interstitial hydrogen near the SiO2-on-Si0.75Ge0.25(110) interface, Si0.75Ge0.25 strained to Si, 0.6 Å into the Si0.75Ge0.25 from interface 2, bonded to 1 O at charge +1, bonded to 1 Si at charge -1 / HSE (remark: one site in one model; a metastable level; this method missed its lab check; includes rebonding) / vertical CTL from q = 0 to q = -1 with respect to the Si0.75Ge0.25 VBM 0.90 eV / E_rel (q: 0 → -1, after the vertical transition) 0.60 eV / vertical CTL from q = -1 to q = 0 with respect to the Si0.75Ge0.25 VBM -0.12 eV / E_rel (q: -1 → 0, after the vertical transition) 0.42 eV / total mass-weighted displacement, 0/-1 3.0 amu^½ Å